First-principles data

* GaP2Zr6 (No. 189): HSE formation energy from the elements -1.0 eV atom⁻¹
* LiCd2GaTe4 (I-42m): HSE formation energy from the elements -0.7 eV atom⁻¹
* Nb2CuCS2 (P3m1): GGA-PBEsol formation energy from the elements -0.8 eV atom⁻¹
* S6Sc5 (No. 12): PET-OMat-S (machine-learned potential) formation energy from the elements -2.0 eV atom⁻¹
* NaCd2GaO4 (I-42m): RPA@r²SCAN (remark: doubtful: it includes the strain energy of another functional's geometry) formation energy from the elements -1.6 eV atom⁻¹
* Mg5OSe4 (Immm): r²SCAN formation energy from the elements -1.6 eV atom⁻¹
* AlHgY2 (No. 123): PET-OMat-S (machine-learned potential) formation energy from the elements -0.5 eV atom⁻¹
* Co2FeMn3Ni6 (No. 25): HSE (remark: doubtful: it includes the strain energy of another functional's geometry) formation energy from the elements -0.1 eV atom⁻¹
* LaGaAsBi (C2221): PET-MAD-S 1.6 (machine-learned potential) formation energy from the elements -0.8 eV atom⁻¹
* Co4RhS8V (No. 160): r²SCAN (remark: doubtful: it includes the strain energy of another functional's geometry) formation energy from the elements -0.5 eV atom⁻¹
* CuO6Sn2Zn3 (No. 99): HSE06+D3(BJ) (remark: doubtful: it includes the strain energy of another functional's geometry) formation energy from the elements -1.0 eV atom⁻¹
* Au4Sn (No. 87): BEEF-vdW formation energy from the elements 0.0 eV atom⁻¹
* Ta3Co2 (I4/mmm): MACE-MPA-0 (machine-learned potential) formation energy from the elements -0.1 eV atom⁻¹
* Bi2CuNaO2S2 (No. 115): r²SCAN+D3(BJ) formation energy from the elements -0.9 eV atom⁻¹
* Mg3Y3AgCuZn (P-6): HSE (remark: doubtful: it includes the strain energy of another functional's geometry) formation energy from the elements -0.3 eV atom⁻¹
* K2NiF4-type calcium orthogermanate (No. 139): GGA-PBEsol formation energy from the elements -2.6 eV atom⁻¹